| Crystal | Symmetry | Case | Functional | Remark | Result |
|---|---|---|---|---|---|
| reaction Ru(dmbd)(CO)3(g) + 6 Al(C2H5)3(g) → RuAl6(s) + dmbd(g) + 9 C2H4(g) + 9 C2H6(g) + 3 CO(g) | - | dmbd: 2,3-dimethylbutadiene | r2SCAN+rVV10//rev-vdW-DF2 | this method missed its lab check, putting depositions too far uphill | electronic reaction energy 2.19 eV; reaction free energy with each gas at 1 bar (200 °C) -7.42 eV; reaction free energy with each gas at 1 bar (300 °C) -9.29 eV; reaction free energy with each gas at 1 bar (400 °C) -11.11 eV |
| H-terminated Si(001)-(2×1) with a nearby top-layer P atom (one atom, nearest equivalent site not bonded to the reaction site) | - | reaction H* + H* → H2(g) (recombinative desorption) at neighbouring atoms of two dimers in one row (Si-H and Si-H), P with no H attached, in-plane cell area 2.36 nm2 | transition-state theory on HSE06-D3(BJ)//r2SCAN+rVV10 | r2SCAN+rVV10 missed its lab check on barriers | log10 of the rate constant of crossing the barrier in s⁻¹ (400 °C) -3.0; log10 of the rate constant of crossing the barrier in s⁻¹ (600 °C) 0.9; log10 of the rate constant of crossing the barrier in s⁻¹ (800 °C) 3.4; log10 of the rate constant of crossing the barrier in s⁻¹ (1000 °C) 5.1 |
| the aqueous reaction HF + GeH2(OH)(SiH3) → H2O + GeH2F(SiH3) | - | undissociated molecules at 1 mol/L in pure water, no explicit solvent | PBE0-D3(BJ)/SMD//B3LYP-D4 | checked against only a few measurements; the continuum hydrates HF too weakly | Gibbs energy of reaction at 25 °C -29.1 kJ/mol |
| amorphous SiO2 with 4.1 OH per nm² | - | N atom (in C6H14NSi; bonded to 2 C and Si; accepting an H bond from O) of the adsorbed product of the step O-H* + SiMe3(NC4H8) → O-SiMe2(NC4H8)* + CH4, coverage 0.69 per nm² | HSE06 ΔSCF on r2SCAN+rVV10 geometries | not checked against measurements; one small patch, and a learned potential made the glass; the surface is metastable, as it has a lower form; the product may have lower forms | core-level N 1s binding-energy shift (relative to N bonded to 2 C and Si in gaseous SiMe3(NC4H8)) 0.90 eV |
| tetragonal Ir3Si (iridium silicide) | I4/mcm | - | rev-vdW-DF2 | - | highest phonon frequency, without LO-TO splitting 432 cm-1; zero-point energy 0.034 eV/atom; vibrational entropy at 298 K per mole of formula units 130.0 J/(mol K) |
| tetragonal (P42/nmc) Hf0.75Zr0.25O2 with La on 6.25% of the cation sites and compensating vacancies on 1.56% of the O sites | - | stress-free, one quasi-random Hf23Zr7La2O63 cell | r2SCAN | the same calculation in r2SCAN+rVV10 missed its lab check; the tetragonal cell is distorted, and is tetragonal only on average; the cell is held, and may deform if free; linear only in small fields | mean static permittivity (at fixed strain) 31.5; lowest principal static permittivity (at fixed strain) 24.7; middle principal static permittivity (at fixed strain) 34.3; highest principal static permittivity (at fixed strain) 35.6 |
| tetragonal intermetallic Al3Ti | I4/mmm | Si on the Al site (Si_{Al}), Al site (2b) in the TiAl3-type structure | r2SCAN | not checked against measurements | formation energy relative to that of Si's most stable site (extreme Al-rich limit, where a native defect costs no energy) 0.00 eV; formation energy relative to that of Si's most stable site (extreme Ti-rich limit, where a native defect costs no energy) 0.00 eV; formation energy relative to that of Si's most stable site (chemical potentials midway between their two extremes) 0.00 eV |
| amorphous In-Zn oxide (In:Zn = 1:5) | - | In atom (with a share of the trapped electrons; neighbours O at 2.19, 2.20, 2.23 and 2.28 Å; nearest metal Zn at 2.91 Å; 1.93 Å from the defect) at an O vacancy (charge 0; the missing O was bonded to 3 In; nearest metals In at 1.8 Å, In at 1.9 Å, In at 2.3 Å, Zn at 3.1 Å and Zn at 3.2 Å) | HSE06 ΔSCF on r2SCAN geometries | not checked against measurements; a learned potential made the glass | core-level In 3d binding-energy shift (relative to its element's mean in the defect-free film) 0.11 eV |
| gas-phase reaction of W(CO)5 with SiH4 giving the oxidative-addition product WH(SiH3)(CO)5 | - | - | ωB97X-D3(BJ) | the bond is only partly broken in the product | Hirshfeld charge on the W in the product -0.01 e |
| single Cu adatom at a close-packed step on Cu(100) with Co in every other edge site | - | - | transition-state theory on r2SCAN+rVV10 with PBEsol's prefactor | this method missed its lab check on barriers; the added element's arrangement is assumed | rate per path of hopping on the terrace (25 °C) 130 s⁻¹; rate per path of hopping on the terrace (100 °C) 16000 s⁻¹; rate per path of hopping on the terrace (250 °C) 4e+06 s⁻¹; rate per path of hopping on the terrace (400 °C) 8.6e+07 s⁻¹ |
| amorphous Ga2O3 | - | Ga atom (bonded to 4 O; 3.73 Å from the defect) at an O vacancy holding two H (charge 0; as two H on metals; the missing O was bonded to 3 Ga; nearest metals Ga at 1.8 Å, Ga at 1.8 Å, Ga at 2.5 Å, Ga at 3.1 Å and Ga at 3.5 Å) | r2SCAN | not checked against measurements; a learned potential made the glass; with the core hole its sign may differ | initial-state Ga 1s binding-energy shift (relative to its element's mean in the defect-free film) 0.22 eV; initial-state Ga 1s binding-energy shift (relative to the same atom without the defect) 0.04 eV |
| bare AlN(10-10) | - | C atom (in CH3AlCl; bonded to 3 H and Al) of reacted AlMe2Cl (split into CH3AlCl (on Al and N) and CH3 (on Al)), coverage 1.08 per nm² | PBEsol ΔSCF on r2SCAN+rVV10 geometries | its lab check passed, but had no case like this; other products may be lower | core-level C 1s binding energy (from the vacuum level of the adsorbate-free surface, calibrated to one measured line) 288.48 eV |
| GaS monolayer, free-standing, with one top-side S point vacancy and one Zn atom | - | - | r2SCAN+rVV10 | not checked against measurements; a trap on the path costs more to leave | barrier to pass through the sheet from where it lands (from above) 1.42 eV; barrier to pass through the sheet from where it lands (from below) 1.28 eV |
| the gas-phase dissociation Ga(CH2tBu)Cl2 → GaCl2 + CH2tBu | - | - | B2GP-PLYP-D3(BJ)//ωB97X-D3(BJ) | not checked against measurements | bond dissociation energy at 0 K 3.16 eV |
| diamond cubic Si | - | pair made of substitutional S and substitutional Au (S_{Si}–Au_{Si}), charge -1, atom: Au with 3 Si at 2.34 Å and 1 S at 2.73 Å, part of the defect | r2SCAN ΔSCF | such values missed their lab check, which had only other elements; the reference defect: the ground state's spin is unsure; one k-point can split like atoms by about 0.3 eV; the frozen core may make Au's shifts too large | initial-state part of the Au 4f shift (relative to Au on Si's site at charge -1) -1.09 eV |
| decomposition of adsorbed SiBr(CH3)3 to adsorbed SiBr(CH3)2 and adsorbed CH3 on the Mo(110) surface | - | - | harmonic transition-state theory on RPBE//rev-vdW-DF2 | the path may rise further; only an estimate, as no saddle converged; further bonds break past the saddle | log10 of the reaction probability per collision from the gas (300 °C) -15.2 |